Simulation summary

* silicon carbodiimide nitride (Si2CN4) [Aea2], Cd(C): DD-RSH-CAM nearest-neighbor Cd-N distance (charge state +4) 2.23 Å, Cd displacement from the ideal lattice site, charge state +4 2.76 Å, nearest-neighbor Cd-N distance (charge state +3) 2.28 Å, Cd displacement from the ideal lattice site, charge state +3 2.49 Å, nearest-neighbor Cd-N distance (charge state +2) 2.31 Å, Cd displacement from the ideal lattice site, charge state +2 1.81 Å
* monoclinic zirconium(IV) oxide [P2_1/c], Hf(Zr)–F(i), charge state -1: r²SCAN (remark: such values missed their lab check, which had only other elements) initial-state Zr 3d core-level shift ΔEB with respect to the perfect crystal for the atom at 2.4 Å from the defect centre 0.18 eV, initial-state Zr 3d core-level shift ΔEB with respect to the perfect crystal for the atom at 2.6 Å from the defect centre -0.09 eV, initial-state Zr 3d core-level shift ΔEB with respect to the perfect crystal for the atom at 4.0 Å from the defect centre 0.00 eV, initial-state Zr 3d core-level shift ΔEB with respect to the perfect crystal for the atom at 4.5 Å from the defect centre -0.26 eV
* V_N–H pair near the Si3N4/Al0.25Ga0.75N heterointerface on the polar faces, amorphous Si3N4 on Al0.25Ga0.75N(000-1) (N face), interface no. 2, 1.4 Å from the interface into the Si3N4: HSE06 (remark: one site in one model; the passivant doesn't stay bonded at the defect; its depth differs with its charge; not checked against measurements) H dissociation energy to an interstitial site 5.7 Å into a-Si3N4, EF at the Al0.25Ga0.75N VBM (positive if bound) 1.34 eV
* cobalt metal (Co) [P6_3/mmc], (0001)[2-1-10] shear loading, all other σij = 0: r²SCAN (remark: past the first instability in PBEsol) true shear stress τ at γ = 11.4% 6.09 GPa, true shear stress τ at γ = 12.2% 5.78 GPa, true shear stress τ at γ = 14% 5.07 GPa
* Ge interstitial near the interface between HfO2/SiO2 and Si0.75Ge0.25(001) strained to Si, 1.4 Å into the amorphous SiO2 from interface 4, the lower (001) face of Si0.75Ge0.25 against SiO2, bonded to 3 O at charge +2, bonded to 1 H + 1 O + 2 Si at charge 0: HSE06 (remark: one site in one model; its depth differs with its charge; this method missed its lab check) isotropic 73Ge hyperfine splitting constant of the atom bearing the most spin density, in the +1 charge state 16.4 MHz
* amorphous GaZnO_x (Ga/Zn = 2/1), Ga atom (neighbours O at 1.83, 1.85 and 1.94 Å; nearest metal Zn at 2.84 Å; 1.85 Å from the defect) with the most spin in its sphere at an O vacancy (charge +1; the missing O was bonded to 2 Ga and 1 Zn; nearest metals Ga at 1.9 Å, Zn at 2.5 Å, Zn at 2.9 Å, Ga at 3.2 Å and Ga at 3.5 Å): r²SCAN (remark: a learned potential made the glass; this form is never the stable one in HSE06) spin-up minus spin-down s-electron count in the atomic PAW sphere 0.141 electrons, α minus β p-electron population in the atom's PAW sphere 0.106 electrons, net spin of d character in the atom's projector augmented-wave sphere 0.005 electrons
* 4H-carborundum, Cl(C)–Va(Si), hk configuration, Si(h) and C(k) sites, total magnetic moment 1 μ_B for q = +2 and 2 μ_B for q = +1: DD-r²SCAN + one-dimensional multiphonon theory with HSE06 coupling (remark: the spin is unsure; may be a broken-symmetry spin state; other routes probably dominate; such values missed their lab check badly, and real capture can be far faster) hole capture cross-section σp at 300 K via direct multiphonon emission, defect charge q = +1 before capture 7.5e-20 cm²
* zincblende gallium(III) antimonide [F-43m], Se(Sb): r²SCAN+rVV10 with HSE06 band edges (remark: an unsure finite-size correction; not converged with the cell's size; spin-orbit coupling matters here, and is left out; this method missed its lab check) (0/+1) defect level above the top of the valence band 0.86 eV, (0/+1) defect level below the bottom of the conduction band 0.02 eV; vs measured: GaSb (phase not stated): defect level below the conduction band = 0.07 eV (for Se, 77 K, donor, electrical measurements)
* bilayer of GaSe-type GaInS2 (S-Ga-In-S from the bottom) on SnS2 in AbC BccB stacking, atomic planes listed from the bottom, A/B/C for anions, layers strained to share one in-plane unit cell: rev-vdW-DF2 (remark: not checked against measurements) valence band edge referenced to the upper vacuum level -6.683 eV, EC − E_vac,top -5.813 eV
* indium interstitial close to the amorphous Al2O3/amorphous InGaZn4O7 interface, 1.6 Å from interface 2 on the a-InGaZn4O7 side, q = +3: 5 O neighbours, q = +1: 4 O + 1 Zn neighbours: TASK (remark: one site in one model; one charge is only metastable; the glass itself may hold the carrier; includes a wider rearrangement of the stack; the defect moves or rebonds away from this site; not converged with the cell's size; its depth differs with its charge; the same calculation in HSE06 missed its lab check) (+3/+2) charge transition level above the VBM of amorphous InGaZn4O7 2.36 eV
* m-ZrO2(-111) fluorinated to 18.0 F per nm², reaction Zr(acac)2* + 2 F* → Zr vacancy + ZrF2(acac)2(g) at a top Zr atom (originally bonded to 6 F; already out on the surface, 6.4 Å from its lattice site), rebuilt surface, 1.33 nm² simulation cell: HSE06-D3(BJ)//r²SCAN+rVV10 (remark: not checked against measurements; the last uptake includes an O atom's return to its site; the surface has many rebuilt forms, and lower ones may exist; the surface is metastable, as it has a lower form) etch product desorption energy 3.91 eV
* amorphous In-Ga-Zn oxide (In:Ga:Zn = 1:3:6), Zn atom (with a share of the trapped electrons; neighbours O at 1.95, 2.15 and 2.17 Å; nearest metal Zn at 2.40 Å; 1.77 Å from the defect) at an O vacancy holding one H (charge -1; as H on metal; the missing O was bonded to 4 Zn; nearest metals Zn at 1.6 Å, Zn at 1.8 Å, Zn at 1.8 Å, Zn at 2.3 Å and Zn at 3.1 Å): r²SCAN (remark: not checked against measurements; a learned potential made the glass; metals trap two of the electrons, and in HSE06 such forms are almost never as stable as charge +1; without the cell's charged background, about 0.2 eV higher per unit of positive charge; with the core hole its sign may differ) initial-state chemical shift of the Zn 1s binding energy from its mean in the defect-free film 0.86 eV, initial-state Zn 1s core-level binding energy shift relative to the same atom in the defect-free structure 0.41 eV